Calculated properties

ordered Mg0.2Zn0.8Te [I-4, No. 82]
functional: HLE16
direction-averaged hole mass mh (harmonic mean): 0.372 mₑ

MnCu4In [F-43m, No. 216], under uniaxial strain of +3% in the [110] direction
functional: r2SCAN
mass density: 8.422 g cm⁻³
average nearest-neighbour interatomic distance: 2.563 Å
shortest In–neighbor distance in the first coordination shell: 2.833 Å
distance from In to its farthest first-shell neighbor: 3.029 Å
mean strain normal to the load axis: -0.884 %

In5NP3As [Imm2, No. 44], under uniaxial strain of -2% in the [100] direction
functional: HISS+SOC
atomic volume: 23.0 Å^3/atom

ordered Si0.5Ge0.375Sn0.125 [R3m, No. 160]
functional: r2SCAN
N(E) within ~0.2 eV of EF: 0.058 states/eV per atom

Cs2CdZrO4 [I-4, No. 82]
functional: r2SCAN
Γ-point frequency of the computational cell's topmost phonon branch: 744.0 1/cm

Y2Ga2AlN5 [R-3m, No. 166], using the Y2Sc2AlN5 cell parameters
functional: PBEsol
remark: without LO-TO splitting
highest optical phonon frequency at Γ: 614 1/cm

Sr2Zr3O8 [C2/m, No. 12]
functional: PBEsol
B0: 114 GPa

Hf3TiC4 [Pmmm]
functional: r2SCAN
N(E) within ~0.2 eV of EF: 0.114 states/eV per atom
modulus of rigidity (Hill average): 192.0 GPa
E_VRH: 459.4 GPa
VRH Poisson's ratio: 0.196
aggregate compressional wave velocity VP: 6.800 km s⁻¹
vt (polycrystal): 4.180 km s⁻¹

Ca2ScAuO6 [Fm-3m]
functional: HSE06
calculated lowest direct bandgap: 3.558 eV

TiRuNiAl [F-43m, No. 216]
functional: LDA
remark: without LO-TO splitting
highest optical phonon frequency at Γ: 333 1/cm

Y2ZnAl [Amm2, No. 38]
functional: r²SCAN+SOC
N(E) within ~0.2 eV of EF: 0.899 states/eV per atom
⟨vF⟩: 2.850 10⁵ m/s

AgAlSnTe2S2 [C2, No. 5]
functional: r2SCAN
calculated VBM–CBM gap: 1.34 eV